Simulation summary

Task: estimate the r²SCAN result for the (01-18) surface of Y2Ni2Se [R-3m].
Answer: work function φ 3.52 eV

Q: What does r²SCAN give for orthorhombic BeMo(021) [Cmcm]?
A: The work function φ is 4.73 eV.

Q: What does r²SCAN give for perovskite OsSrO3(001) [Pnma]?
A: The work function φ is 4.87 eV.

Task: estimate the r²SCAN result for the (100) surface of YSc4O [Cmcm].
Answer: work function φ 3.18 eV

Q: What does r²SCAN give for the (10-11) surface of Hf2MoAl3 [P63/mmc]?
A: The work function φ is 3.89 eV.

Task: estimate the r²SCAN result for the (112) surface of CaRhIn [Pnma].
Answer: work function φ 3.59 eV

Q: What does r²SCAN give for the (331) surface of ScTiRu2 [Fm-3m]?
A: The work function φ is 3.84 eV.

Task: estimate the r²SCAN result for rhombohedral GaCo4Fe3(01-18) [R-3m].
Answer: work function φ 4.81 eV

Task: estimate the r²SCAN result for hexagonal Ir2Si3(10-10) [P63/mmc].
Answer: work function φ 4.92 eV

Q: What does r²SCAN give for hexagonal NbScN2(10-13) [P63/mmc]?
A: The work function φ is 2.93 eV.

Task: estimate the r²SCAN result for hexagonal IrMn3(20-21) [P63/mmc].
Answer: work function φ 4.27 eV

Q: What does GGA-PBEsol give for the (105) surface of SrPd2As2 [I4/mmm]?
A: The work function φ is 3.36 eV.

Q: What does r2SCAN+rVV10 give for the (10-14) surface of mu-Nb6Co7 [R-3m]?
A: The work function φ is 4.02 eV.

Task: estimate the r²SCAN result for orthorhombic CoTmGe2(131) [Cmcm] (without spin polarization).
Answer: work function φ 4.26 eV

Task: estimate the r²SCAN result for cubic Os2Zr4N(100) [Fd-3m].
Answer: work function φ 3.29 eV

Q: What does r²SCAN give for monoclinic NbTi4C4(101) [C2/m]?
A: The work function φ is 3.72 eV.

Q: What does r2SCAN+rVV10 give for monoclinic Pt7Rh2(100) [C2/m]?
A: The work function φ is 5.38 eV.

Task: estimate the r2SCAN+rVV10 result for orthorhombic CuSc3Si2(102) [Pnma].
Answer: work function φ 3.16 eV

Q: What does r2SCAN+rVV10 give for tetragonal Ac2CaGe2(301) [P4/mbm]?
A: The work function φ is 3.06 eV.

Task: estimate the r²SCAN result for tetragonal Zr3Si(100) [P42/n].
Answer: work function φ 3.49 eV

Task: estimate the r2SCAN+rVV10 result for trigonal Mo4Nb3Ti2(11-20) [P-3m1].
Answer: work function φ 4.70 eV

Task: estimate the r²SCAN result for cubic Pd6Na2B(110) [Fm-3m].
Answer: work function φ 4.00 eV

Q: What does r²SCAN give for orthorhombic Zr2LuN3(010) [Immm]?
A: The work function φ is 1.84 eV.

Task: estimate the r²SCAN result for tetragonal Ga3Mn2(100) [P4/m].
Answer: work function φ 4.65 eV

Q: What does r2SCAN+rVV10 give for tetragonal In4Au3K(102) [P4/mmm]?
A: The work function φ is 3.78 eV.

Task: estimate the r²SCAN result for tetragonal Ag2NdSi2(112) [I4/mmm].
Answer: work function φ 4.23 eV

Task: estimate the r²SCAN result for SnHf2N MAX phase(10-13) [P63/mmc].
Answer: work function φ 3.94 eV

In the lab, Hf (P63/mmc) shows a work function of 3.53 eV (Richardson plot, bulk metal, thermionic emission).
Q: What does r²SCAN give for hcp Hf(10-13) [P63/mmc]?
A: The work function φ is 3.48 eV.

Q: What does r²SCAN give for orthorhombic Ta2Si(112) [Pnma]?
A: The work function φ is 4.30 eV.

Q: What does r²SCAN give for orthorhombic Zr3SiC(011) [Cmcm]?
A: The work function φ is 3.64 eV.

Task: estimate the r²SCAN result for the (10-13) surface of RhPd2Be3 [P-3m1].
Answer: work function φ 4.69 eV

Q: What does r²SCAN give for rhombohedral BeNi3Sc2(11-23) [R-3m] (without spin polarization)?
A: The work function φ is 3.75 eV.